Simulation summary

formula & system & theory & remark & result \\
\hline
reaction Ru(dmbd)(CO)3* → Ru(CH3C(CH)C(CH2)CH3)(CO)3* + H* on Ru(10-15) & dmbd: 2,3-dimethylbutadiene & harmonic transition-state theory on optB88-vdW//rev-vdW-DF2 & the same calculation in rev-vdW-DF2 missed its lab check on barriers; it probably has a faster way to split & log10 of the forward rate constant in s⁻¹ at 200 °C 7.9; log10 of the forward rate constant in s⁻¹ at 300 °C 8.8; log10 of the forward rate constant in s⁻¹ at 400 °C 9.5; log10(k_rev/s⁻¹) at 300 °C, per site at unit coverages 0.7 \\
reaction Mo(PhEt)2* → Mo(cyclo[C(CHCH3)CHCHCHCHCH])(PhEt)* + H* on Mo(110) precovered with 9.1 CO per nm² & 1.75 nm² cell, PhEt: ethylbenzene & harmonic transition-state theory on RPBE//rev-vdW-DF2 & includes a transfer of charge that depends on the cell, and is probably overstated; may be too fast, as any rise to the separated fragments isn't counted & log10 of the forward rate constant in s⁻¹ at 200 °C -22.8; log10 of the forward rate constant in s⁻¹ at 300 °C -16.8; log10 of the forward rate constant in s⁻¹ at 400 °C -12.6 \\
CH3CH(CH3)OH(ads) → CH3C(CH3)OH(ads) + H(ads) on Me-amd-precovered (2.5 nm⁻²) Ir(111) & 1.61 nm² cell, Me-amd: N,N'-dimethylacetamidinate & harmonic transition-state theory on rev-vdW-DF2 & this method missed its lab check on clean surfaces' barriers; may be too fast, as any rise to the separated fragments isn't counted & log10 of the forward rate constant in s⁻¹ at 200 °C 2.9; log10 of the forward rate constant in s⁻¹ at 300 °C 4.5; log10 of the forward rate constant in s⁻¹ at 400 °C 5.6 \\
reaction Rh(CH3C(O)CHC(CH2)O)(cod)* → Rh(cod)* + CH3C(O)CHC(CH2)O* on Rh(100) & cod: 1,5-cyclooctadiene & harmonic transition-state theory on RPBE//rev-vdW-DF2 & a bond is so stretched that an adsorbate may be little more than its pieces; the saddle has no imaginary mode on a rigid slab; the barrier may be too low, as DFT didn't follow the whole path & log10 of the forward rate constant in s⁻¹ at 200 °C 7.3; log10 of the forward rate constant in s⁻¹ at 300 °C 8.2; log10 of the forward rate constant in s⁻¹ at 400 °C 8.9 \\
reaction Ni(acac)2* → Ni(CH3C(O)CC(CH3)O)(acac)* + H* on Al/Ni-terminated NiAl(110) precovered with 1.8 CH3CH(CH2)CH3 per nm² & 1.64 nm² cell, acac: acetylacetonate & harmonic transition-state theory on r2SCAN+rVV10//rev-vdW-DF2 & the same calculation in rev-vdW-DF2 missed its lab check on clean surfaces' barriers; may be too fast, as any rise to the separated fragments isn't counted & log10 of the forward rate constant in s⁻¹ at 200 °C -11.3; log10 of the forward rate constant in s⁻¹ at 300 °C -7.3; log10 of the forward rate constant in s⁻¹ at 400 °C -4.6 \\
HI* + O* → OH* + I* step on the Al-terminated (10-11) facet of Ni2Al3 & - & harmonic transition-state theory on rev-vdW-DF2 & this method missed its lab check on barriers & common logarithm of the rate constant of the forward reaction in s⁻¹ per site, at 200 °C and unit coverages 10.5; common logarithm of the rate constant of the forward reaction in s⁻¹ per site, at 300 °C and unit coverages 10.8; common logarithm of the rate constant of the forward reaction in s⁻¹ per site, at 400 °C and unit coverages 11.0; log10(k_rev/s⁻¹) at 300 °C, per site at unit coverages -0.4 \\